the study of a defect in HSE06 (with r2SCAN+rVV10's lattice and size correction) run on α-GeS, Cl substitutional on S (Cl_S) finished: Cl donor level below the conduction band minimum (HSE06) = 0.25 eV, defect acceptor charge transition level (CTL) relative to E_V from the HSE06 hybrid functional = 1.43 eV, deepest defect transition level measured from the nearer of the VBM and CBM (HSE06) = 0.25 eV
the study of a defect in HSE06 (with r2SCAN's lattice and size correction) run on Be4BO4N (R3m), Cl substitutional on O (Cl_O) finished: Cl donor level below the conduction band minimum (HSE06) = 1.11 eV, defect acceptor charge transition level (CTL) relative to E_V from the HSE06 hybrid functional = 5.92 eV, deepest defect transition level measured from the nearer of the VBM and CBM (HSE06) = 1.11 eV
the study of a defect in HSE06 (with r2SCAN's lattice and size correction) run on ordered Mg0.5Cd0.5S (I-42d), Cl substitutional on S (Cl_S) finished: Cl donor level below the conduction band minimum (HSE06) = 0.34 eV, defect acceptor charge transition level (CTL) relative to E_V from the HSE06 hybrid functional = 2.91 eV, deepest defect transition level measured from the nearer of the VBM and CBM (HSE06) = 0.34 eV